Formula; Space group; Case; Method; Remark; Result
trigonal C1 F2 Y2(112̄0) surface; P3̄m1, No. 164; 10.9 Å thick layer; MS1; doubtful: it includes the strain energy of another functional's geometry; surface energy 1.5 J/m^2
monoclinic Mo2 S1 Se7 Ta2; Pm, No. 6; Bi at the Se position (site 4 of 7), 1 out of 14; rVV10; -; substitutional energy 2.0 eV
tungstenite (tungsten disulfide); P6₃/mmc, No. 194; Se at the S position, 1 out of 16; r2SCAN+D3(BJ); -; substitutional energy 0.6 eV
tetragonal Bi2 Hf2 Pd1 Ru1; I4̄2d, No. 122; -; HISS+SOC; -; calculated band gap 0.8 eV
Na4C4P3N; Fmm2; -; r²SCAN; -; ⟨dNN⟩ for P 1.578 Å
monoclinic Ba1 Cd2 Cs2 Te4(010) surface; C2/m, No. 12; 7.1 Å thick layer; HSE12; -; EA 2.6 eV
Ti₂ZnN MAX phase; -; -; AM05; -; DOS near EF (about ±0.4 eV) 0.542 states/eV per atom
CaZrNi2Sb2; R3m; (11-20) surface, 8.7 Å film; SevenNet-l3i5 (machine-learned potential); -; surface energy 1.0 J/m^2
orthorhombic TaTe₄ (tantalum tetratelluride); Cccm, No. 66; Cr at the Ta position, 1 out of 8; r²SCAN; -; "total spin magnetic moment of the cell 3 μ_B; highest spin magnetic moment among all atomic sites 3.286 μ_B"
trigonal Cr3 N6 W2 Zr1; P312, No. 149; -; GGA-PBEsol; -; ΔEf -0.7 eV atom⁻¹
CrIr; Pmma; (100) surface, 10.4 Å film; HSE; doubtful: it includes the strain energy of another functional's geometry; surface energy 2.7 J/m^2
orthorhombic Al8 Co3 Cu3 Ni2; Amm2, No. 38; -; MACE-MPA-0 (machine-learned potential); -; "Hill shear modulus 67.18 GPa; Hill Young's modulus EH 177.0 GPa; highest Gamma-point phonon wavenumber of the calculated cell 349.8 cm^-1; ΔE_mix vs. Cmmm NiCu₃Al₄ and Cmmm NiCo₃Al₄ -7.033 meV per atom; VRH Poisson's ratio 0.317; longitudinal sound speed in the polycrystalline material 6.491 km/s"